formula, case, functional, remark, ⁷¹Ga quadrupolar coupling constant C_Q [MHz]
amorphous InGaZnO4 of low density (5.53 g/cm³), "Ga atom (bonded to 5 O; 3.24 Å from the defect) at interstitial H (charge -1; as a hydroxyl; nearest metals In at 2.5 Å, In at 2.7 Å, Ga at 2.9 Å, In at 3.0 Å and Ga at 3.0 Å)", HSE06 on r2SCAN geometries, "such values missed their lab check; a learned potential made the glass; it may ionize in a larger cell; metals trap two of the electrons, and in HSE06 such forms are almost never as stable as charge +1; the sign means little, as η is near 1", 6.2